Within HSEsol+SOC, the (110) surface plane of HfZrBi (No. 107) (10.6 Å slab) is found to have a DOS within ~0.2 eV of E_F of 0.770 states/eV per atom.

The (101) surface plane of La5In3 (No. 140) (13.8 Å slab) was studied in GGA-PBEsol, where its DOS within ~0.2 eV of E_F equals 1.180 states/eV per atom.

Within r²SCAN+D3(BJ)-ATM, Ta5Pt (No. 65) is found to have a DOS within ~0.2 eV of E_F of 0.722 states/eV per atom.

Within GGA-PBEsol, Hf3Ti2C5 (No. 71) is found to have a DOS within ~0.2 eV of E_F of 0.146 states/eV per atom, a G_H of 184.2 GPa, an E_VRH of 445.6 GPa, a Poisson's ratio from the Hill-averaged bulk and shear moduli of 0.210, a longitudinal sound velocity v_l (polycrystalline) of 7.037 km/s and an isotropic aggregate V_S of 4.265 km/s.

Within GGA-PBEsol, the (110) surface of Ce4N2Se3 (C2/c) (7.8 Å film) is found to have a DOS within ~0.2 eV of E_F of 2.994 states/eV per atom, a spin polarization P close to the Fermi level of 87.43 % and a maximum local spin moment of 0.759 μ_B.

Within HSE, the (010) surface plane of YWO4 (No. 15) (16.4 Å slab) is found to have a DOS within ~0.2 eV of E_F of 0.162 states/eV per atom.

Within GGA-PBEsol, the (100) surface plane of La2Sb (No. 139) (9.1 Å slab) is found to have a DOS within ~0.2 eV of E_F of 1.332 states/eV per atom.

Within HSE, the (110) surface plane of Nb3Cr (No. 225) (6.7 Å slab) (remark: doubtful) is found to have a DOS within ~0.2 eV of E_F of 0.983 states/eV per atom.

Ta4GaAlC2 (No. 187) was studied in HISS, where its DOS within ~0.2 eV of E_F equals 0.272 states/eV per atom.

Within r²SCAN, a (0001) film of Ag3Ga2 (about 11 Å thick) is found to have a DOS within ~0.2 eV of E_F of 0.284 states/eV per atom.

Within GGA-PBEsol, the (001) surface of HfGe (Cmcm) (9.6 Å film) is found to have a DOS within ~0.2 eV of E_F of 0.339 states/eV per atom.

Within vdW-DF-cx, Ti2Ru (No. 139) is found to have a DOS within ~0.2 eV of E_F of 1.018 states/eV per atom and a mean carrier speed at the Fermi energy of 2.928 10⁵ m/s.

Within HSE, the (100) surface plane of Rh3Pt (No. 139) (3.8 Å slab) is found to have a DOS within ~0.2 eV of E_F of 1.459 states/eV per atom.

Within DFT-LDA, a sheet of TaGeTe4 (Cmc21) (1 layer) (remark: doubtful) is found to have a DOS within ~0.2 eV of E_F of 0.459 states/eV per atom.

A two-dimensional (2D) nanosheet of TiSnSSe3 (No. 6) (1L) was studied in r²SCAN+D3(BJ), where its DOS within ~0.2 eV of E_F equals 0.179 states/eV per atom.

The (001) surface plane of MoNi2 (No. 139) (10.7 Å slab) was studied in vdW-DF3-opt1, where its DOS within ~0.2 eV of E_F equals 1.032 states/eV per atom.

The (101) surface plane of Ca2MgCu4 (No. 140) (12.0 Å slab) was studied in HSE, where its DOS within ~0.2 eV of E_F equals 0.391 states/eV per atom.

Within r²SCAN+SOC, ScAuIn (P-6m2) is found to have a DOS within ~0.2 eV of E_F of 0.721 states/eV per atom and a mean carrier speed at the Fermi energy of 4.324 10⁵ m/s.

The (100) surface of CaAlSi (I41md) (8.4 Å film) was studied in r²SCAN, where its DOS within ~0.2 eV of E_F equals 0.449 states/eV per atom.

Within vdW-DF3-opt2, a (10-10) film of Mg3RhCu2In3 (about 13 Å thick (on the ordered crystal's own axes), with Cd for the outermost In) is found to have a DOS within ~0.2 eV of E_F of 0.434 states/eV per atom.

The (100) surface plane of HfZr2N (No. 71) (9.9 Å slab) was studied in GGA-PBEsol, where its DOS within ~0.2 eV of E_F equals 0.825 states/eV per atom.

The (11-20) surface plane of FePt3Ni3 (No. 160) (6.6 Å slab) was studied in GGA-PBEsol (remark: doubtful: the cell isn't fully relaxed), where its DOS within ~0.2 eV of E_F equals 1.431 states/eV per atom, its spin polarization P close to the Fermi level equals -49.36 % and its maximum local spin moment equals 3.054 μ_B.

Within r²SCAN, a (110)-oriented film of Sc2PtPd (thickness ~9 Å, Ni replacing the outermost Pd atoms) is found to have a DOS within ~0.2 eV of E_F of 0.548 states/eV per atom.

Within GGA-PBEsol, the (11-20) surface of YbHg2 (P6/mmm) (9.7 Å film) (remark: doubtful) is found to have a DOS within ~0.2 eV of E_F of 1.360 states/eV per atom.